Calculated properties

formula  symmetry  case  method  ΔE_f [eV atom⁻¹]
GaZr4Si2Te4  P2/m  no spin  r²SCAN  -0.82
In2VO4(AsO4)  Pmma, orthorhombic  -  r²SCAN  -1.93
GaSn3I5Cl4  P-3, trigonal  -  r²SCAN  -0.82
LaIn2GaN4  I-42m, tetragonal  -  r²SCAN  -0.50
Sc2Zr6C7  Fm-3m, cubic  -  r²SCAN  -0.80
pyrochlore holmium stannate  -  -  r2SCAN+rVV10  -2.95
Ca3GeSe2S2  Cm, monoclinic  -  r2SCAN+rVV10  -1.85
K8Ba8Nb7ReS32  Pm  no spin  HSEsol  -1.52